Simulation summary

With r²SCAN, we obtain for zinc orthotellurate (R3) (remark: signs depend on the cell's orientation) a Pockels tensor component r33 of 1.29 pm/V, a Pockels tensor component r13 of 0.93 pm/V, a Pockels tensor component r11 of 0.80 pm/V, a Pockels tensor component r22 of 0.41 pm/V, a Pockels tensor component r51 of -0.27 pm/V and a Pockels tensor component r41 of -0.04 pm/V.
Calculations on Sr3MnSi2O8 (P-3m1) with r²SCAN+U (remark: has imaginary modes) yield a maximum imaginary frequency in the phonon spectrum (given as negative) of -78 cm^-1, a highest lattice vibrational frequency of 1118 cm^-1 and a highest LO phonon frequency at Γ of 1112 cm^-1.